## orthorhombic GeSeS (I2_12_12_1)
HSE06 results
theoretical band gap: 2.71 eV

## (21-31)-oriented hexagonal Zn6Nd2Ge3 surface (P-62m)
r2SCAN results
surface energy: 1.11 J/m²

## orthorhombic CuBa2O3 (Immm)
r²SCAN+rVV10, with HSE06's ε∞ results
static permittivity: 14.8

## stannite ZnCu2SiTe4, temperature: 300
Boltzmann equation in PET-MAD, on a structure that the potential relaxed and DFT didn't results
share of the lattice thermal conductivity that is tunnelling between modes at 300 K by the Boltzmann equation in a learned potential: 0.74 %
share of the heat-carrying phonons' scattering that is by four-phonon collisions at 300 K by the Boltzmann equation in a learned potential: 15.5 %
free path beyond which half of the heat is carried at 300 K by the Boltzmann equation in a learned potential: 199.3 nm
lattice thermal conductivity along a at 300 K by the Boltzmann equation in a learned potential: 10.34 W/(m K)
lattice thermal conductivity along b at 300 K by the Boltzmann equation in a learned potential: 10.34 W/(m K)
lattice thermal conductivity along c at 300 K by the Boltzmann equation in a learned potential: 9.91 W/(m K)

## thortveitite (Sc2Si2O7) (C2/m)
HSE06 results
complexity factor of the holes in HSE06: 2.0
hole mass in HSE06, in the lightest direction: 1.82 mₑ
hole mass in HSE06, in the heaviest direction: 6.61 mₑ
least vertical distance from the holes' band to the next, near its edge, in HSE06: 0.04 eV
assured complexity factor of the holes in HSE06: 1.1
assured density-of-states mass of the holes in HSE06: 3.42 mₑ

## orthorhombic ZnBaOSe (Cmcm)
HSEsol results
theoretical least direct gap: 2.99 eV
density: 6.12 g/cm³
energy above competing phases: 23 meV/atom

## rhombohedral Ni4SrO8 (R-3m)
r²SCANh results
energy of formation: -1.41 eV per atom

## tetragonal PbSrLi2O4 (I-42m)
rev-vdW-DF2 results
net moment: 0.00 μB per atom

## cubic Ru2TaTi (Fm-3m)
Eliashberg theory (on r²SCAN's linear response, with PBEsol's spin-orbit correction) results
Sommerfeld coefficient γ in r2SCAN, with any correction for spin-orbit coupling: 11.22 mJ/(mol K²)
superconducting temperature by anisotropic Eliashberg theory in r2SCAN, with any correction for spin-orbit coupling: 6.8 K
electron-phonon coupling λ in r2SCAN, with any correction for spin-orbit coupling: 0.77
superconducting temperature by isotropic Eliashberg theory in r2SCAN, with any correction for spin-orbit coupling: 6.6 K
spread of the superconducting gap over the Fermi surface in r2SCAN, with any correction for spin-orbit coupling: 62 %
London penetration depth without defects in r2SCAN, with any correction for spin-orbit coupling: 57 nm

## tetragonal AgHf (P4/nmm)
the Boltzmann equation for a metal (on r²SCAN's electron-phonon coupling, with PBEsol's spin-orbit correction) results
mean free path of electrons at 300 K in r2SCAN, with any correction for spin-orbit coupling: 8.2 nm
phonon-limited resistivity at 300 K in r2SCAN, with any correction for spin-orbit coupling: 17.62 μΩ cm
resistivity at 300 K of a square wire 8 nm wide in r2SCAN, with any correction for spin-orbit coupling: 29.6 μΩ cm
Drude lifetime of the electrons at 300 K in r2SCAN, with any correction for spin-orbit coupling: 14.7 fs
ratio of the highest to the lowest resistivity by direction in r2SCAN, with any correction for spin-orbit coupling: 1.51
phonon-limited resistivity at 300 K along the best direction in r2SCAN, with any correction for spin-orbit coupling: 15.65 μΩ cm

## trigonal Ni3Sr4O9 (P321)
r²SCAN+U results
volume: 12.5 Å³ per atom

## (100)-oriented tetragonal SrC4O4 surface (I4/mcm)
r²SCAN+rVV10 results
surface energy: 0.46 J/m²

## cubic SnZr3O8 (P-43m)
a photodiode's simulation (drift-diffusion, with HSE06's gap and AMSET on r²SCAN's bands) results
photodiode bandwidth: 1.98 GHz
bandwidth-efficiency product: 1.98 GHz
saturation current density: 933.5 A/cm²
quantum efficiency at 193 nm: 100 %

## Al2Cd3Ge3O12 garnet, gap: HSE06, wavelength: 589, thickness: 500
r²SCAN with independent particles and HSE06's gap results
spread of the onset of absorption between polarisations: 0.00 eV
absorption coefficient at 589 nm: 0.00 per μm
limiting solar efficiency of a film 500 nm thick: 0.0 %
electronic permittivity by independent particles: 3.47
Abbe number: 44.0

## Na3WN3 (Cc)
HSE06 results
theoretical least direct gap: 2.85 eV

## (100)-oriented tetragonal NbNiO4 surface (I4_1md)
r2SCAN results
surface energy: 0.65 J/m²